DFT results

formula & system & theory & remark & result \\
\hline
p(2×2)-O/Ir(111) (0.25 ML, fcc hollow) & C atom (bonded to H, 2 C and Ru; one of 9 alike) of intact adsorbed RuCp2, adsorbate coverage of 0.98 per nm² & r2SCAN+rVV10 & partly dissociated, with a bond stretched by over 18% & r(C-H) 1.08 Å; d$_{min}$(C–C) 1.42 Å; maximum C–C bond length 1.43 Å; r(C-Ru) 2.21 Å; vertical offset Δz from the highest non-H atom of the pre-adsorption surface 3.6 Å \\
dimerized Si(100) (2×1) fully covered by OH/H pairs, one per dimer, with the OH groups in line along one side of the row & C atom (bonded to 3 H and In; one of 3 alike) of intact adsorbed InMe3, adsorbate coverage of 0.85 per nm² & r2SCAN+rVV10 & - & r(C-H) 1.09 Å; r(C-In) 2.18 Å; vertical offset Δz from the highest non-H atom of the pre-adsorption surface 1.1 Å \\
a-SiO$_{2}$ with OH coverage of 4.1 nm⁻² & C atom (in C5H13O2Si; bonded to 3 H and O; one of 2 alike) of the adsorbed product of the step O-H* + Si(nPr)(OMe)3 → O-Si(nPr)(OMe)2* + MeOH, adsorbate coverage of 0.69 per nm² & r2SCAN+rVV10 & one small patch, and a learned potential made the glass; the surface is metastable, as it has a lower form; the product may have lower forms & r(C-H) 1.09 Å; r(C-O) 1.43 Å; vertical offset Δz from the highest non-H atom of the pre-adsorption surface 2.1 Å \\
hydroxylated monoclinic HfO$_{2}$($\bar{1}$11) surface (2.3 terminal OH/nm², 2.3 bridging OH/nm²) & C atom (in C5H13O2Si; bonded to 3 H and C) of the adsorbed product of the step O-H* + Si(nPr)(OMe)3 → O-Si(nPr)(OMe)2* + MeOH, adsorbate coverage of 0.76 per nm² & r2SCAN+rVV10 & the product may have lower forms & r(C-H) 1.09 Å; C–C bond length 1.52 Å; vertical offset Δz from the highest non-H atom of the pre-adsorption surface 4.3 Å \\
Ru(0001), with a full layer of H in fcc hollows & C atom (in C9H24NO3Si, which has no bond to the surface; bonded to 2 H, O and C; 3.9 Å above the adsorbate-free surface's top heavy atom) of reacted (3-aminopropyl)triethoxysilane (turned into C9H24NO3Si (with H from the slab, with no bond to the surface)), coverage 0.63 per nm² & r2SCAN+rVV10 & other products may be lower & r(C-H) 1.10 Å; r(C-O) 1.44 Å; C–C bond length 1.51 Å \\
clean Mo(110) & C atom (bonded to 3 H and C; one of 2 alike) of intact adsorbed AlMe2(OiPr), adsorbate coverage of 0.89 per nm² & r2SCAN+rVV10 & at best metastable, as a reacted form is lower & r(C-H) 1.09 Å; C–C bond length 1.51 Å; vertical offset Δz from the highest non-H atom of the pre-adsorption surface 3.7 Å \\
bare α-Al2O3(0001) & C atom (bonded to 2 H, C and Al; C-C 1.54 Å, C-Al 1.99 Å) of intact adsorbed AlEt3, coverage 0.73 per nm² & r2SCAN+rVV10 & at best metastable, as a reacted form is lower & r(C-H) 1.10 Å; vertical offset Δz from the highest non-H atom of the pre-adsorption surface 2.7 Å \\
bare amorphous InGaZnO4 & C atom (bonded to 2 H, C and S) of intact adsorbed EtSH, coverage 0.86 per nm² & r2SCAN+rVV10 & one small patch, and a learned potential made the glass; at best metastable, as a reacted form is lower & r(C-H) 1.09 Å; C–C bond length 1.51 Å; r(C-S) 1.84 Å; vertical offset Δz from the highest non-H atom of the pre-adsorption surface 0.7 Å \\
amorphous Si$_{3}$N$_{4}$ surface with 4.3 NH$_{2}$ and 4.3 NH groups per nm² & C atom (bonded to H, O and C, and to N of the surface) of intact adsorbed butanal, adsorbate coverage of 0.86 per nm² & r2SCAN+rVV10 & one small patch, and a learned potential made the glass; the surface is metastable, as it has a lower form; at best metastable, as a reacted form is lower & r(C-H) 1.10 Å; r(C-O) 1.39 Å; C–C bond length 1.52 Å; carbon–nitrogen bond distance to the surface 1.53 Å; vertical offset Δz from the highest non-H atom of the pre-adsorption surface 0.0 Å \\
gaseous 1,3-butadiene & C atom (bonded to 2 H and C; one of 2 alike), isolated gas-phase molecule & r2SCAN+rVV10 & - & r(C-H) 1.08 Å; C–C bond length 1.34 Å \\
bare, unpassivated (110) RuAl & C atom (bonded to H and 2 C, and to Ru of the surface; one of 2 alike) of intact adsorbed pyrrole, adsorbate coverage of 1.00 per nm² & r2SCAN+rVV10 & - & r(C-H) 1.08 Å; d$_{min}$(C–C) 1.43 Å; maximum C–C bond length 1.48 Å; carbon–ruthenium bond distance to the surface 2.20 Å; vertical offset Δz from the highest non-H atom of the pre-adsorption surface 2.2 Å \\